Calculated properties

orthorhombic Pd4Se (Fdd2, no. 43); r2SCAN; ε′(633 nm) -5.3; imaginary part of the dielectric constant at a wavelength of 633 nm 20
tetragonal V2Co9Ni (P4/mmm, no. 123); r2SCAN; ε′(633 nm) -9.6; imaginary part of the dielectric constant at a wavelength of 633 nm 34
monoclinic MgIrSn3 (C2/m, no. 12); r2SCAN; ε′(633 nm) 3.5; imaginary part of the dielectric constant at a wavelength of 633 nm 21
cubic TiFe2Ir (F-43m, no. 216); r2SCAN; ε′(633 nm) 1.8; imaginary part of the dielectric constant at a wavelength of 633 nm 22